First-principles data

LDA run on alpha-cristobalite SiO2 (space group P4_12_12), Sb atom occupying a Si lattice site, 25% Sb doping finished: total spin moment m_s of the cell = 1 Bohr magnetons, largest local magnetic moment (spin contribution) = 0.192 Bohr magnetons
PET-OMAD-S (machine-learned potential) run on Pt3Au (space group C2/c), neutral Au-site vacancy, platinum-rich, 32 atoms/cell finished: formation energy = 1.0 eV
PBE run on MoSiC2(11-20) (space group P6_3mc), 6.2-Å-thick slab finished: surface energy γ = 1.8 J/m^2
PBE run on ordered Mg0.5Cd0.5Se (space group P3m1), Zn atom occupying a Cd lattice site, sublattice concentration 1/9 finished: cell parameter a = 4.302 Å, unit-cell parameter c = 6.981 Å, mean distance between the dopant and its 4 nearest neighbours = 2.504 Å, per-atom volume change ΔV/V_0 = -1.311 %
AM05 run on TlVO3(010) (space group Pbcm), 21.9-Å-thick slab finished: conduction band minimum below the vacuum level = 4.0 eV
r2SCAN run on Ba2ZnMoO6 (space group Fm-3m), (110) surface, 8.7 Å film (remark: doubtful: it includes the strain energy of another functional's geometry) finished: surface energy γ = 0.9 J/m^2
PBE run on Nb3Ni8 (space group C2/m) finished: average distance from Ni to its 12 nearest neighbors = 2.613 Å
MACE-MPA-0 (machine-learned potential) run on Ga3PAsSb (space group Imm2) finished: mean atomic volume = 25 Å3/atom
PBEsol run on GaAlPSb (space group P3m1) finished: cell parameter a = 4.088 Å, unit-cell parameter c = 6.776 Å, density = 4.224 g cm⁻³, average nearest-neighbor distance = 2.450 Å, smallest interatomic separation = 2.375 Å
LDA run on Mn2SbPSe6 (space group R3), sheet, 1 layer finished: magnetic moment = 0.8 μ_B/atom
PET-OMAD-S (machine-learned potential) run on PdTaNbS6 (space group Cm), neutral interstitial Ta, 27-atom supercell, elemental reference states (remark: doubtful: it includes the strain energy of another functional's geometry) finished: formation energy = -0.8 eV
PBEsol run on NdTaO4 (space group P2/c) finished: average distance from Nd to its 8 nearest neighbors = 2.435 Å